| Compound | Space group | System | Method | Result | experimental value |
|---|---|---|---|---|---|
| CoFe | Pm-3m, #221 | - | r2SCAN meta-GGA | DOS near E_F (about ±0.2 eV) 0.363 states/eV per atom; mean carrier speed at the Fermi energy 5.722 10⁵ m/s; spin polarization near E_F -23.65 %; largest on-site spin moment 3.047 Bohr magnetons | ordered moment 2.9 μB (for Fe) |
| Heusler LuCu2In | - | applied [110]–[001] shear of +0.75% | GGA-PBEsol | DOS near E_F (about ±0.2 eV) 0.329 states/eV per atom; mean carrier speed at the Fermi energy 7.231 10⁵ m/s; strain-induced change in total energy 0.165 meV/atom; shearing stress (τ) 0.445 GPa | - |
| RuIr | P4/mmm, #123 | (001)-plane biaxial strain: +2.25%, cell clamped out of plane | GGA-PBEsol | DOS near E_F (about ±0.2 eV) 0.972 states/eV per atom; mean carrier speed at the Fermi energy 6.537 10⁵ m/s; strain-induced change in total energy 34.41 meV/atom; mean biaxial stress (tension positive) 17.10 GPa | - |
| B2 WMo | Pm-3m | -4.5% uniaxial strain along [111] | DFT-LDA | DOS near E_F (about ±0.2 eV) 0.520 states/eV per atom; strain-induced change in total energy 38.19 meV/atom; stress along the uniaxial loading direction (positive for tension) -18.80 GPa | - |